With r²SCAN+SOC, we obtain for monoclinic La6PtSe5 (lanthanum platinum selenide) in C2/m a near-Fermi-level density of states (DOS, window half-width ≈ 0.4 eV) of 0.583 states/eV per atom. With r²SCAN+D3(BJ)-ATM, we obtain for Sn_In in tetragonal InPO4 in I41/amd (1-in-6 replacement) (remark: doubtful: it includes the strain energy of another functional's geometry) a substitution energy E_sub of 2.14 eV. With DFT (PBEsol), we obtain for neutral Va_Sr (site 2 of 2) in trigonal Sr3Ta2TiO9 (strontium tantalum titanium oxide) in P-3m1 (30 atoms per supercell, pure elements as reference) a defect formation energy of 2.42 eV. With r²SCAN+SOC, we obtain for tetragonal IrAgCu6 intermetallic in P4/mmm a near-Fermi-level density of states (DOS, window half-width ≈ 0.4 eV) of 0.562 states/eV per atom. Calculations on the (100) facet of tetragonal Co2PdNi intermetallic in I-4m2 (slab thickness = 3.6 Å) with HSE06 hybrid DFT (remark: doubtful: the cells may be in different spin or electronic states, so their differences needn't come from the stated change) yield a net magnetic moment μ of 1.38 μB/atom. With PBEsol+DMFT, we obtain for tetragonal Ti2TaGe (titanium tantalum germanide) in P4/mmm a max. long-lived d moment (PM state) of 0.113 Bohr magnetons, a maximum instantaneous local moment of a d shell of 1.624 Bohr magnetons and a mass enhancement m*/m of 1.108. Calculations on Ti_Fe in Heusler MnFe2Si (1-in-16 replacement) with HSE06 hybrid DFT yield a near-Fermi-level density of states (DOS, window half-width ≈ 0.4 eV) of 0.354 states/eV per atom, a DOS spin polarization near E_F of -17.41 %, a net spin magnetic moment per cell of 57.33 Bohr magnetons and a maximum spin magnetic moment on a single atom of 3.100 Bohr magnetons. Calculations on the (11-20) facet of hexagonal NiCo2Ge2 (nickel cobalt germanide) in P-6m2 (slab thickness = 7.7 Å) with r2SCAN meta-GGA (remark: not the ground state) yield an avg. NN distance r_NN of 2.346 angstrom, a film thickness (nucleus to nucleus) of 6.152 angstrom and a closest atom–atom distance of 2.217 angstrom.